{"compound": "Na2ThAs2", "space_group": "P-3m1", "system": "(10-11) surface, 13.7 Å film", "method": "HSE06", "mean nearest-neighbour (NN) spacing [Å]": 2.845, "distance between the top and bottom atomic planes of the slab [Å]": 13.00, "shortest interatomic distance d_min [Å]": 2.667}
{"compound": "MoWS3Se", "space_group": "No. 26", "system": "2D sheet, 1 monolayer", "method": "HSE06+D3", "mean nearest-neighbour (NN) spacing [Å]": 2.404, "thickness excluding van der Waals radii [Å]": 3.257, "a-axis length [Å]": 3.175, "lattice constant b [Å]": 5.493}
{"compound": "Mg2Pt intermetallic", "space_group": "No. 140", "system": "(101) slab, 14.7 Å slab", "method": "r2SCAN", "mean nearest-neighbour (NN) spacing [Å]": 2.656, "distance between the top and bottom atomic planes of the slab [Å]": 13.14, "shortest interatomic distance d_min [Å]": 2.576}
{"compound": "RbK5As2", "space_group": "P3m1", "system": "(11-20) surface, 11.5 Å film", "method": "r2SCAN", "mean nearest-neighbour (NN) spacing [Å]": 3.335, "distance between the top and bottom atomic planes of the slab [Å]": 10.46, "shortest interatomic distance d_min [Å]": 3.187}
{"compound": "Sr2Cu intermetallic", "space_group": "No. 12", "system": "(010) slab, 6.4 Å slab", "method": "r2SCAN", "mean nearest-neighbour (NN) spacing [Å]": 2.886, "distance between the top and bottom atomic planes of the slab [Å]": 4.399, "shortest interatomic distance d_min [Å]": 2.411}
{"compound": "YBiO4", "space_group": "P2/c", "system": "(001) surface, 5.4 Å film", "method": "r2SCAN", "mean nearest-neighbour (NN) spacing [Å]": 2.047, "distance between the top and bottom atomic planes of the slab [Å]": 4.743, "shortest interatomic distance d_min [Å]": 1.995}
{"compound": "lanthanum palladium germanide (La3Pd3Ge)", "space_group": "No. 44", "system": "(010) slab, 10.8 Å slab", "method": "r2SCAN", "mean nearest-neighbour (NN) spacing [Å]": 2.764, "distance between the top and bottom atomic planes of the slab [Å]": 8.984, "shortest interatomic distance d_min [Å]": 2.473}
{"compound": "LaCr2P2", "space_group": "I4/mmm", "system": "(101) surface, 10.7 Å film", "method": "PBEsol", "remark": "doubtful", "mean nearest-neighbour (NN) spacing [Å]": 2.434, "distance between the top and bottom atomic planes of the slab [Å]": 9.686, "shortest interatomic distance d_min [Å]": 2.288}